Pmn21-HfO2 (polar orthorhombic) as a freestanding (101) slab 6 cation layers thick, (hkl) on the 3.4 × 5.1 × 3.8 Å cell, H2O coverage of 2 per 26 Å² in-plane cell on each side, faces designated by the polarization before relaxation by PBEsol on r2SCAN+rVV10 geometries (remark: not checked against measurements; the film left that phase as it relaxed, and what it became depends on the search; sensitive to the arrangement of H) -> vacuum level at the polarization's positive face minus that at its negative face 0.09 eV